Calculated properties

| formula | symmetry | system | functional | result |
|---|---|---|---|---|
| Ag8Ge | I4/mmm | - | GFN1-xTB (tight binding) | Hill-averaged shear modulus GH 16.72 GPa; E_VRH 47.71 GPa; elastic modulus C11 123.9 GPa; elastic modulus C12 93.04 GPa; elastic modulus C13 104.8 GPa; elastic modulus C33 120.5 GPa |
| rock-salt ScSb | Fm-3m | - | SevenNet-0 (machine-learned potential) | Hill-averaged shear modulus GH 13.06 GPa; E_VRH 36.23 GPa; elastic modulus C11 99.97 GPa; elastic modulus C12 29.75 GPa; elastic modulus C44 5.75 GPa; Hill-averaged Poisson ratio 0.386 |
| TaIr | Cmcm | - | MACE-MPA-0 (machine-learned potential) | Hill-averaged shear modulus GH 63.33 GPa; E_VRH 176.3 GPa; Hill-averaged Poisson ratio 0.392; longitudinal wave velocity of the polycrystalline aggregate 4.338 km s⁻¹; S-wave velocity of the polycrystalline material 1.827 km s⁻¹; Debye temperature derived from elastic moduli 242.5 K |
| AsPPb2Rb2 | P3m1, #156 | - | PET-MAD-S 1.6 (machine-learned potential) | Hill-averaged shear modulus GH 13.92 GPa; E_VRH 34.91 GPa; elastic modulus C11 41.87 GPa; elastic modulus C12 16.24 GPa; elastic modulus C13 15.05 GPa; elastic modulus C33 37.10 GPa |
| HgTe3Zn2 | Imm2, #44 | - | Stillinger-Weber (force field) | Hill-averaged shear modulus GH 17.77 GPa; E_VRH 47.48 GPa; Hill-averaged Poisson ratio 0.336; longitudinal wave velocity of the polycrystalline aggregate 3.308 km s⁻¹; S-wave velocity of the polycrystalline material 1.644 km s⁻¹; Debye temperature derived from elastic moduli 176.6 K |
| Mg5Ni6Al | Immm | on the lattice of Mg5Pt6Al | MACE-MPA-0 (machine-learned potential) | Hill-averaged shear modulus GH 29.30 GPa; E_VRH 72.12 GPa; Hill-averaged Poisson ratio 0.231; longitudinal wave velocity of the polycrystalline aggregate 4.338 km s⁻¹; S-wave velocity of the polycrystalline material 2.567 km s⁻¹; Debye temperature derived from elastic moduli 339.0 K |
| Ag7Ga | Fmmm, #69 | - | MACE-MPA-0 (machine-learned potential) | Hill-averaged shear modulus GH 19.02 GPa; E_VRH 52.66 GPa; Hill-averaged Poisson ratio 0.384; longitudinal wave velocity of the polycrystalline aggregate 3.247 km s⁻¹; S-wave velocity of the polycrystalline material 1.407 km s⁻¹; Debye temperature derived from elastic moduli 181.2 K |
| Ta6W5Ru | Immm | - | PET-OMat-S (machine-learned potential) | Hill-averaged shear modulus GH 84.81 GPa; E_VRH 227.9 GPa; Hill-averaged Poisson ratio 0.344; longitudinal wave velocity of the polycrystalline aggregate 4.543 km s⁻¹; S-wave velocity of the polycrystalline material 2.216 km s⁻¹; Debye temperature derived from elastic moduli 289.0 K |
| BeSb2Si | Aem2, #39 | - | SevenNet-l3i5 (machine-learned potential) | Hill-averaged shear modulus GH 26.62 GPa; E_VRH 70.93 GPa; Γ-point frequency of the computational cell's topmost phonon branch 507.5 cm-1; ΔE vs. I-42d order 17.85 meV per atom; Hill-averaged Poisson ratio 0.332; longitudinal wave velocity of the polycrystalline aggregate 4.737 km s⁻¹ |
| AlAg2Cu5 | C2/m | - | PET-OMat-S (machine-learned potential) | Hill-averaged shear modulus GH 32.45 GPa; E_VRH 89.32 GPa; Hill-averaged Poisson ratio 0.376; longitudinal wave velocity of the polycrystalline aggregate 4.381 km s⁻¹; S-wave velocity of the polycrystalline material 1.952 km s⁻¹; Debye temperature derived from elastic moduli 274.3 K |
| AgCu4Pt2 | R3m, #160 | - | EAM (force field) | Hill-averaged shear modulus GH 39.72 GPa; E_VRH 108.9 GPa; elastic modulus C11 226.6 GPa; elastic modulus C12 125.0 GPa; elastic modulus C13 91.51 GPa; elastic modulus C33 206.5 GPa |
| Ge11Si2Sn | R3m, #160 | - | MACE-MPA-0 (machine-learned potential) | Hill-averaged shear modulus GH 37.24 GPa; E_VRH 94.98 GPa; elastic modulus C11 125.6 GPa; elastic modulus C12 44.81 GPa; elastic modulus C13 39.52 GPa; elastic modulus C33 135.2 GPa |
| ScTaPt4Ga2 | P-6m2 | - | MACE-MPA-0 (machine-learned potential) | Hill-averaged shear modulus GH 48.23 GPa; E_VRH 132.8 GPa; elastic modulus C11 255.3 GPa; elastic modulus C12 160.8 GPa; elastic modulus C13 120.5 GPa; elastic modulus C33 298.1 GPa |
| Co7Sn | Fm-3m, #225 | - | PET-OMat-S (machine-learned potential) | Hill-averaged shear modulus GH 73.40 GPa; E_VRH 190.9 GPa; elastic modulus C11 214.8 GPa; elastic modulus C12 131.7 GPa; elastic modulus C44 107.4 GPa; Hill-averaged Poisson ratio 0.300 |
| InMnY | C2/m, #12 | - | PET-OMat-S (machine-learned potential) | Hill-averaged shear modulus GH 24.74 GPa; E_VRH 66.57 GPa; Hill-averaged Poisson ratio 0.345; longitudinal wave velocity of the polycrystalline aggregate 3.964 km s⁻¹; S-wave velocity of the polycrystalline material 1.926 km s⁻¹; Debye temperature derived from elastic moduli 231.8 K |
| AuCu2GaSe4 | I-42m, #121 | - | PET-MAD-S 1.6 (machine-learned potential) | Hill-averaged shear modulus GH 18.22 GPa; E_VRH 50.19 GPa; elastic modulus C11 81.39 GPa; elastic modulus C12 62.34 GPa; elastic modulus C13 60.70 GPa; elastic modulus C33 83.35 GPa |
| O7Sc2Ti2 | Fd-3m, #227 | - | rigid-ion Morse (force field) | Hill-averaged shear modulus GH 79.56 GPa; E_VRH 208.6 GPa; elastic modulus C11 384.7 GPa; elastic modulus C12 83.53 GPa; elastic modulus C44 50.38 GPa; Hill-averaged Poisson ratio 0.311 |
| LaRhSi2Tl4 | P4/mmm, #123 | - | DFT-HSE06 | Hill-averaged shear modulus GH 13.34 GPa; E_VRH 37.50 GPa; elastic modulus C11 77.56 GPa; elastic modulus C12 71.65 GPa; elastic modulus C13 53.38 GPa; elastic modulus C33 82.02 GPa |
| Co2Ir3RhW4 | C2, #5 | - | MACE-MPA-0 (machine-learned potential) | Hill-averaged shear modulus GH 127.4 GPa; E_VRH 331.4 GPa; Hill-averaged Poisson ratio 0.301; longitudinal wave velocity of the polycrystalline aggregate 5.003 km s⁻¹; S-wave velocity of the polycrystalline material 2.672 km s⁻¹; Debye temperature derived from elastic moduli 366.4 K |
| BeCd5Se4Te2 | P3m1, #156 | - | DFT-PBEsol | Hill-averaged shear modulus GH 11.55 GPa; E_VRH 32.12 GPa; elastic modulus C11 58.63 GPa; elastic modulus C12 43.33 GPa; elastic modulus C13 37.13 GPa; elastic modulus C33 93.34 GPa |
| Na3LuCl6 | R-3 | - | PET-OMAD-S+D3(BJ) (machine-learned potential) | Hill-averaged shear modulus GH 9.48 GPa; E_VRH 25.19 GPa; elastic modulus C11 34.07 GPa; elastic modulus C12 18.49 GPa; elastic modulus C13 18.68 GPa; elastic modulus C33 42.39 GPa |
| MoCo5 | Cmmm | - | SevenNet-l3i5 (machine-learned potential) | Hill-averaged shear modulus GH 91.22 GPa; E_VRH 240.8 GPa; Hill-averaged Poisson ratio 0.320; longitudinal wave velocity of the polycrystalline aggregate 6.021 km s⁻¹; S-wave velocity of the polycrystalline material 3.100 km s⁻¹; Debye temperature derived from elastic moduli 459.3 K |
| Co5Ni3PdPt | Amm2, #38 | - | PET-OMat-S (machine-learned potential) | Hill-averaged shear modulus GH 91.80 GPa; E_VRH 235.7 GPa; Hill-averaged Poisson ratio 0.284; longitudinal wave velocity of the polycrystalline aggregate 5.308 km s⁻¹; S-wave velocity of the polycrystalline material 2.916 km s⁻¹; Debye temperature derived from elastic moduli 424.1 K |
| Mo5Ti3 | Imm2, #44 | - | PET-OMAD-S (machine-learned potential) | Hill-averaged shear modulus GH 44.52 GPa; E_VRH 123.5 GPa; Hill-averaged Poisson ratio 0.388; longitudinal wave velocity of the polycrystalline aggregate 5.361 km s⁻¹; S-wave velocity of the polycrystalline material 2.298 km s⁻¹; Debye temperature derived from elastic moduli 311.1 K |
| Al3Se2S | P3m1 | on the lattice of Ga3Se2S | r2SCAN+D3(BJ) | Hill-averaged shear modulus GH 22.87 GPa; E_VRH 57.20 GPa; elastic modulus C11 108.0 GPa; elastic modulus C12 29.58 GPa; elastic modulus C13 13.97 GPa |
| Co3Ga2Zn2 | R-3m, #166 | - | PET-OMat-S (machine-learned potential) | Hill-averaged shear modulus GH 55.51 GPa; E_VRH 146.0 GPa; elastic modulus C11 226.3 GPa; elastic modulus C12 102.0 GPa; elastic modulus C13 72.25 GPa; elastic modulus C33 240.9 GPa |
| ZnSiO3 (zinc metasilicate) | Amm2, #38 | - | DFT-PBEsol | Hill-averaged shear modulus GH 43.15 GPa; E_VRH 114.4 GPa; Hill-averaged Poisson ratio 0.325; longitudinal wave velocity of the polycrystalline aggregate 6.808 km s⁻¹; S-wave velocity of the polycrystalline material 3.463 km s⁻¹ |
| HgPb4Te5 | I4/mmm, #139 | - | GFN1-xTB (tight binding) | Hill-averaged shear modulus GH 44.55 GPa; E_VRH 114.5 GPa; elastic modulus C11 152.5 GPa; elastic modulus C12 122.0 GPa; elastic modulus C13 -3.89 GPa; elastic modulus C33 265.3 GPa |
| CClN | I4mm, #107 | - | MACE-MPA-0+D3(BJ) (machine-learned potential) | Hill-averaged shear modulus GH 6.58 GPa; E_VRH 17.48 GPa; elastic modulus C11 21.63 GPa; elastic modulus C12 11.33 GPa; elastic modulus C13 8.47 GPa; elastic modulus C33 64.13 GPa |
| Fe2Pt3Co7 | C2/m | - | SevenNet-l3i5 (machine-learned potential) | Hill-averaged shear modulus GH 100.8 GPa; E_VRH 266.3 GPa; Hill-averaged Poisson ratio 0.321; longitudinal wave velocity of the polycrystalline aggregate 5.525 km s⁻¹; S-wave velocity of the polycrystalline material 2.835 km s⁻¹; Debye temperature derived from elastic moduli 410.2 K |
| SSe5Si5 | Cm, #8 | - | PET-OMAD-S (machine-learned potential) | Hill-averaged shear modulus GH 29.63 GPa; E_VRH 74.21 GPa; Hill-averaged Poisson ratio 0.252; longitudinal wave velocity of the polycrystalline aggregate 4.519 km s⁻¹; S-wave velocity of the polycrystalline material 2.601 km s⁻¹; Debye temperature derived from elastic moduli 319.2 K |
| O6PbPdSe2 | C2/c, #15 | - | SevenNet-l3i5 (machine-learned potential) | Hill-averaged shear modulus GH 13.49 GPa; E_VRH 35.96 GPa; Hill-averaged Poisson ratio 0.333; longitudinal wave velocity of the polycrystalline aggregate 3.090 km s⁻¹; S-wave velocity of the polycrystalline material 1.547 km s⁻¹; Debye temperature derived from elastic moduli 202.0 K |